Computed values

Ta3GaB in Cmcm, #63 / r2SCAN meta-GGA / heat of formation -0.33 eV atom⁻¹
Ni3Ga in Pm-3m, elements: metals / r2SCAN meta-GGA / lowest formation energy of an A_B + B_A antisite defect pair 0.88 eV
CaBi2O4 in C2/c, #15 / HSE06 hybrid DFT / heat of formation -1.70 eV atom⁻¹
Cs3BiO(001) surface in Cm, #8 / r²SCAN+rVV10 (remark: perhaps lowered by a distortion) / surface energy 0.25 J m⁻²
Ti4Ta2Sn3C4 in P-6m2 / r2SCAN meta-GGA / shear elastic modulus 103 GPa / E 253 GPa
Be3AlPON4 in P21, #4 / r²SCAN+rVV10 / net magnetization 0.00 μ_B/atom
CaIn2S4(0001) surface in R-3m, #166 / r²SCAN+rVV10 / surface energy 0.13 J m⁻²
BaGe in P212121, (100) surface / r2SCAN meta-GGA / surface energy 0.50 J m⁻²
Na2BaCuGaSi3 in Pmn21, #31 / r2SCAN meta-GGA / K_0 41 GPa
Zr15O8 in P31m, #157 / r2SCAN meta-GGA / volumetric mass density 6.73 g/cm³ / E_compound − E_competing phases 66 meV atom⁻¹ / energy of cohesion 6.70 eV atom⁻¹ / DOS(E_F) 0.33 per eV per atom
Tm11Sb2Te20 in P2/m, #10, neutral tellurium vacancy (V_Te) / r2SCAN meta-GGA (remark: 4f moments left out) / total magnetic moment change ΔM upon vacancy formation 0.00 μB
CsLi4BaSrLaAl12N16 in I-4 / DD-r²SCANH with spin-orbit coupling / DD-r2SCANH minimum direct gap minus fundamental gap 0.09 eV
Hf5Tl2Te2 in I4/mmm, #139 / r²SCAN+rVV10 / volumetric mass density 11.68 g/cm³ / E_compound − E_competing phases 72 meV atom⁻¹ / energy of cohesion 5.13 eV atom⁻¹ / DOS(E_F) 0.62 per eV per atom
Na2Mo2O7 in C2/m, #12 / r2SCAN meta-GGA / volumetric mass density 3.36 g/cm³ / E_compound − E_competing phases 22 meV atom⁻¹ / energy of cohesion 5.21 eV atom⁻¹ [observed: Na2Mo2O7 (orthorhombic, Cmce): density 3.53 g/cm³]
Mg2Be6Te3Se5 in Pm, #6, carriers: holes / HSE06 hybrid DFT / smallest eigenvalue of the hole effective mass tensor (HSE06, spin-orbit interaction neglected) 0.37 m₀ / heaviest-direction effective mass of holes from the HSE06 hybrid functional neglecting spin-orbit interaction 1.45 m₀ / assured hole density-of-states effective mass (HSE06, without SOC) 0.93 m₀ / p-type Fermi surface complexity factor calculated with HSE06 neglecting spin–orbit interaction 1.5 / assured hole Fermi surface complexity factor (HSE06, without SOC) 1.5 / minimum vertical VB1–VB2 splitting near the valence band edge (HSE06, no SOC) 0.04 eV
IrPt3Si2 in P-4m2, #115 / DFT (PBEsol) / K_0 247 GPa